Calculated properties

compound & symmetry & case & functional & remark & result \\
\hline
BaPd2Al5 & Immm & (010) surface, 18.3 Å film & PBEsol & - & density of states within about 0.2 eV of the Fermi level 0.421 states/eV per atom \\
MnTi$_2$Zr(1 1 0) surface & P4/mmm, tetragonal & 4.2 Å film & r2SCAN & - & density of states within about 0.2 eV of the Fermi level 1.096 states/eV per atom \\
Cu$_4$Ge$_2$Ti$_3$(10$\bar{1}$0) surface & P$\bar{6}$2m, hexagonal & 10.6 Å film & r2SCAN & - & density of states within about 0.2 eV of the Fermi level 0.607 states/eV per atom \\
Sc3ZnAl2 & P4/mmm & - & HSE06 & - & density of states within about 0.2 eV of the Fermi level 0.381 states/eV per atom \\
VIrGa & P-62m & (10-10) surface, 18.6 Å film & EV93 & - & density of states within about 0.2 eV of the Fermi level 0.733 states/eV per atom \\
AsB$_2$Nb$_4$Sn(11$\bar{2}$0) surface & P$\bar{6}$m2, hexagonal & 5.0 Å film & SOGGA & - & density of states within about 0.2 eV of the Fermi level 0.557 states/eV per atom \\
Ga$_2$Mg$_6$Mn & - & (10$\bar{1}$0) slab, about 14 Å thick (on the ordered crystal's own axes) & PBEsol & not the ground state & density of states within about 0.2 eV of the Fermi level 0.634 states/eV per atom; spin polarisation near the Fermi level -37.27 %; largest spin moment on one atom 3.411 μB \\
GeNbSc(0 0 1) surface & I4/mmm, tetragonal & 22.2 Å film & r2SCAN & - & density of states within about 0.2 eV of the Fermi level 0.857 states/eV per atom \\
MoIr2Co & I4/mmm & (100) surface, 7.6 Å film & PBEsol & - & density of states within about 0.2 eV of the Fermi level 1.251 states/eV per atom; spin polarisation near the Fermi level -13.11 %; largest spin moment on one atom 1.290 μB \\
LaYPdCu & F-43m & (110) surface, 7.5 Å film & HSE06 & doubtful & density of states within about 0.2 eV of the Fermi level 0.616 states/eV per atom \\
Cu$_3$Ir(10$\bar{1}$0) surface & P6$_3$/mmc, hexagonal & 9.0 Å film & PBEsol & - & density of states within about 0.2 eV of the Fermi level 0.942 states/eV per atom \\
CoFeZn(1 1 0) surface & I4mm, tetragonal & 10.1 Å film & HSE06 & - & density of states within about 0.2 eV of the Fermi level 0.230 states/eV per atom; spin polarisation near the Fermi level 7.06 %; largest spin moment on one atom 3.262 μB \\
Ti4C2GeSn & P-6m2 & (11-20) surface, 7.8 Å film & PBEsol & - & density of states within about 0.2 eV of the Fermi level 0.545 states/eV per atom \\
Ir$_4$Sc$_3$Ti(1 1 0) surface & P4/mmm, tetragonal & 10.9 Å film & HISS & - & density of states within about 0.2 eV of the Fermi level 0.455 states/eV per atom \\
BaNi$_2$SbSn & P4/nmm, tetragonal & - & r2SCAN & doubtful & density of states within about 0.2 eV of the Fermi level 0.580 states/eV per atom \\
TiV2 & I4/mmm & (110) surface, 8.6 Å film & PBEsol & - & density of states within about 0.2 eV of the Fermi level 1.585 states/eV per atom \\
IrNi$_3$(1 1 0) surface & P4/mmm, tetragonal & 9.2 Å film & LDA & - & density of states within about 0.2 eV of the Fermi level 1.873 states/eV per atom; spin polarisation near the Fermi level -24.06 %; largest spin moment on one atom 0.591 μB \\
AsC$_2$Hf$_4$S(11$\bar{2}$0) surface & P$\bar{6}$m2, hexagonal & 8.4 Å film & HSE06 & - & density of states within about 0.2 eV of the Fermi level 0.354 states/eV per atom \\
Au$_4$BaLa(11$\bar{2}$0) surface & P6/mmm, hexagonal & 4.8 Å film & HSE06 & doubtful & density of states within about 0.2 eV of the Fermi level 0.358 states/eV per atom \\
AgSc$_6$Zr$_2$(10$\bar{1}$0) surface & P$\bar{6}$2m, hexagonal & 21.8 Å film & HSE06 & - & density of states within about 0.2 eV of the Fermi level 1.047 states/eV per atom \\
IrRh$_4$(10$\bar{1}$1) surface & R$\bar{3}$m, rhombohedral & 6.9 Å film & PBEsol & - & density of states within about 0.2 eV of the Fermi level 1.588 states/eV per atom \\
TiSTe & P2/m & sheet, 4 layers & HSE06+D3(BJ) & - & density of states within about 0.2 eV of the Fermi level 0.138 states/eV per atom \\
MoNb$_8$V$_2$(1 0 0) surface & C2/m, monoclinic & 7.5 Å film & HSEsol & - & density of states within about 0.2 eV of the Fermi level 0.926 states/eV per atom \\
AuGeLa$_2$ & - & (110) slab, about 10 Å thick (on the ordered crystal's own axes), with Y for the outermost La & HSE06 & - & density of states within about 0.2 eV of the Fermi level 0.674 states/eV per atom \\
Nb$_3$Ta$_2$Zr(1 1 0) surface & P4/mmm, tetragonal & 9.3 Å film & r2SCAN & - & density of states within about 0.2 eV of the Fermi level 1.335 states/eV per atom \\
Ag$_3$LiO$_6$Ru$_2$(0 1 0) surface & C2/m, monoclinic & 8.9 Å film & r2SCAN+rVV10 & - & density of states within about 0.2 eV of the Fermi level 0.294 states/eV per atom; spin polarisation near the Fermi level -39.81 %; largest spin moment on one atom 1.044 μB \\
Ga$_2$LaNiRh(1 0 0) surface & P4/nmm, tetragonal & 6.4 Å film & HSE06 & doubtful & density of states within about 0.2 eV of the Fermi level 0.518 states/eV per atom \\
C$_2$Ge$_3$Si$_3$Sn$_2$(1 0 0) surface & I$\bar{4}$m2, tetragonal & 3.7 Å film & HSE06 & doubtful & density of states within about 0.2 eV of the Fermi level 0.214 states/eV per atom \\
Mo$_3$NbV(1 1 0) surface & Cmcm, orthorhombic & 8.5 Å film & HSE06 & - & density of states within about 0.2 eV of the Fermi level 0.525 states/eV per atom \\
Hf$_2$NNiZn(1 0 0) surface & P4/nmm, tetragonal & 6.8 Å film & PBEsol & - & density of states within about 0.2 eV of the Fermi level 0.618 states/eV per atom \\
CoCu$_3$(0 1 0) surface & C2/m, monoclinic & 4.9 Å film & PBEsol & - & density of states within about 0.2 eV of the Fermi level 0.999 states/eV per atom; largest spin moment on one atom 1.725 μB \\
Nb$_3$W$_4$ & R$\bar{3}$m, rhombohedral & - & r2SCAN & - & density of states within about 0.2 eV of the Fermi level 0.547 states/eV per atom \\